Calculated properties

With DFT-PBEsol, we obtain for a (100)-oriented surface of LaZn₃Si (I4mm) (slab thickness = 8.3 Å) a vacuum work function of 3.77 eV. Calculations on the (001) surface of eta-AuSn4 (Ccce) (13.0 Å film) with DFT-r2SCAN yield a vacuum work function of 4.26 eV.